Crystal, Case, Functional, Remark, Initial-state Pt 4f BE shift due to the defect for the atom with the lower of 2 distinct values 2.0 Å from its center [eV], "Initial-state ΔBE(Pt 4f) due to the defect (avg. of 2 atoms, higher ΔBE of 2 site types 2.0 Å from defect center) [eV]", "Hf 4f ΔBE due to the defect (initial state, single atom, r = 2.2 Å from the defect centre) [eV]", "O 1s ΔBE due to the defect (initial state, single atom, r = 2.8 Å from the defect centre) [eV]", "O 1s ΔBE due to the defect (initial state, single atom, r = 2.9 Å from the defect centre) [eV]", "O 1s ΔBE due to the defect (initial state, single atom, r = 3.0 Å from the defect centre) [eV]"
amorphous HfO₂ MIM capacitor with Pt(111) electrodes, "interstitial N (0.9 Å outside the electrode's outer plane; nearest its centre are N at 0.0 Å, Pt at 2.0 Å and Pt at 2.0 Å) in a stack", PBEsol on r²SCAN geometries, "atoms' shifts narrowly missed their lab check; one small model of the interface; the stack has a lower, rebuilt form", 0.41, 0.50, -0.28, -0.21, -0.08, -0.12